Simulation summary

[transition-state theory on rev-vdW-DF2//r2SCAN+rVV10] pristine Mo(110), reaction Ru(tmm)(CO)3 → C7H5O3Ru* + H* (by C-H scission; Ru(tmm)(CO)3 = tricarbonyl(trimethylenemethane)ruthenium) at a full inhibitor layer of acetic acid (bound by AcOH → C2H3O* + O* + ½ H2; 3.9 per nm²), less one molecule per cell,, at a gas pressure of 10 Pa, in a 1.54 nm² simulation cell (remark: not checked against measurements; assumes that the H is carried off; no path to this product was searched; with estimated vibrations): log10(r_net / s⁻¹) per site at 150 °C, competing reactions neglected = -6.9, log10(r_net / s⁻¹) per site at 250 °C, competing reactions neglected = -6.2, log10(r_net / s⁻¹) per site at 350 °C, competing reactions neglected = -5.6